DFT results

According to PET-OMat-S (machine-learned potential), monoclinic Sn4S5TeSe2 (space group Cm) has a formation energy of -0.3 eV per atom.

According to r²SCAN+D3(BJ), orthorhombic PHF2 (space group P212121) (biaxially strained by +2% in the (001) plane) has a volume of 13 Å³ per atom.

At the PBEsol+U level, Pb2HfTiO6 (space group Imm2) shows a calculated smallest direct gap of 2.763 eV.

According to DFT (r2SCAN), tetragonal TaHf2LuO8 (space group I-4) has a volume of 11 Å³ per atom.